DFT results

Compound, Space group, Theory, net magnetization [Bohr magnetons per atom]
Y3ThAs4, Cmmm, r2SCAN+rVV10, 0.00